Simulation summary

Calculations on AgMgF4 (P21/c) with HSE06 yield a calculated min. direct gap of 2.84 eV.
Calculations on SrIn2Cl4 (C2/m) with HSE06 yield a calculated min. direct gap of 3.53 eV and a calculated electronic band gap E_g with SOC included of 3.31 eV.
With HSE06, we obtain for CsLi2TeI (I4mm) a calculated min. direct gap of 3.73 eV, a calculated electronic band gap E_g with SOC included of 3.44 eV and a calculated smallest same-k valence-to-conduction gap with SOC of 3.48 eV.
Calculations on RbCuThSe3 (Cmcm) with HSE06 yield a calculated min. direct gap of 2.60 eV, a calculated electronic band gap E_g with SOC included of 2.48 eV and a calculated smallest same-k valence-to-conduction gap with SOC of 2.57 eV.
Calculations on TiGeSe6 (C2/m) with r2SCAN+rVV10 yield a calculated min. direct gap of 0.60 eV.
Calculations on La2CdRhO6 (P21/c) with HSE06 yield a calculated min. direct gap of 1.55 eV.
Calculations on C34H30N2NiO12 (P-1) with HSE06 yield a calculated min. direct gap of 3.30 eV.
With HSE06, we obtain for Rb2Li2CeS4 (C2/m) a calculated min. direct gap of 2.47 eV, a calculated electronic band gap E_g with SOC included of 2.11 eV and a calculated smallest same-k valence-to-conduction gap with SOC of 2.34 eV.
Calculations on RbRuCl6 (Cccm) with HSE06 yield a calculated min. direct gap of 1.81 eV.
Calculations on Fr2LuAgBr6 (Fm-3m) with HSE06 yield a calculated min. direct gap of 4.77 eV, a calculated electronic band gap E_g with SOC included of 4.19 eV and a calculated smallest same-k valence-to-conduction gap with SOC of 4.64 eV.
Calculations on Sr2IO6 (P4/mnc) with HSE06 yield a calculated min. direct gap of 0.70 eV.
Calculations on Zn3Ni2Mn4O12 (C2/c) with HSE06 yield a calculated min. direct gap of 1.91 eV.